| Compound | Symmetry | System | Functional | Result |
|---|---|---|---|---|
| potassium tetrachloroaurate (KAuCl4) | P2_1/c, No. 14 | ε_[010] = +1.6%, uniaxial | PBEsol | elastic strain energy 0.135 meV atom⁻¹; uniaxial tensile stress (negative in compression) 0.149 GPa |
| Zr2V2C3 | C2/m, No. 12 | - | r2SCAN | lattice parameter along the a axis 10.91 Å; unit-cell edge length b 3.177 Å; unit-cell parameter c 5.311 Å; density 6.109 g/cm^3; mean distance to the closest neighbouring atom 2.096 Å; interaxial angle β in the conventional cell 108.8 deg |
| lithium scandate (LiScO2) | R-3m, No. 166 | - | evGW@r2SCAN | computed minimum direct band gap 6.394 eV |
| C4H3N3 | Pc, No. 7 | - | DD-RSH-CAM | computed band-gap energy 7.37 eV |